{"formula": "rock-salt RbI", "xc": "PBE", "computed bandgap [eV]": 3.94, "expt.": "band gap 6.37 eV"}